First-principles data

| Formula | Space group | Case | Method | Result |
|---|---|---|---|---|
| LaSO (110) | Cmce | t_film = 5.4 Å | DFT (r2SCAN) | nearest-neighbor distance averaged over all atoms 2.152 Å; z_max − z_min of the slab's atomic positions 4.507 Å; smallest interatomic separation 2.103 Å |
| RbK2Cl3 (110) | I4/mmm | t_film = 6.3 Å | DFT (PBEsol) | nearest-neighbor distance averaged over all atoms 3.107 Å; z_max − z_min of the slab's atomic positions 3.293 Å; smallest interatomic separation 3.070 Å |
| ZnPtZr2 (110) | P4mm | t_film = 9.5 Å | DFT (PBEsol) | nearest-neighbor distance averaged over all atoms 2.719 Å; z_max − z_min of the slab's atomic positions 7.440 Å; smallest interatomic separation 2.647 Å |
| W2MoS5Se | Cm | sheet, 2 layers | r2SCAN+D3(BJ) | nearest-neighbor distance averaged over all atoms 2.414 Å; distance between the outermost atomic planes 9.571 Å; average layer-to-layer distance 6.279 Å |